Calculated properties

Calculations on Cu substituting for Si at the (114)[1-10] symmetric tilt grain boundary in C11b WSi2 (substituting for Si 0.7 Å from the boundary plane, one solute atom per 0.82 nm²) with DFT (r2SCAN) (remark: not checked against measurements) yield a segregation energy relative to a substitutional site in bulk WSi2 (negative = favorable segregation) of -0.53 eV.
With DFT (r2SCAN), we obtain for Ti substituting for Si at the coincidence interface of tetragonal WSi2(110) with Ti-terminated TiN(111) (substituting on the most compressed Si site, one solute atom per 0.71 nm², matched at 4:9 surface cells, rotated by 0.2°, TiN strained by 1.2% and 0.4%) (remark: not checked against measurements; an idealized interface, with no sites tried inside the TiN) a segregation energy relative to a substitutional site in bulk WSi2 (negative = favorable segregation) of 0.16 eV.
With DFT (r2SCAN), we obtain for Cu substituting for Si at the coincidence interface of tetragonal WSi2(110) with Si-terminated 3C-SiC(111) (one solute atom per 0.71 nm², matched at 4:9 surface cells, rotated by 0.2°, SiC strained by -1.7% and -2.5%) (remark: not checked against measurements; an idealized interface, with no sites tried inside the SiC) a segregation energy at the most stable site, relative to a substitutional site in bulk WSi2 (negative = favorable segregation) of 0.14 eV.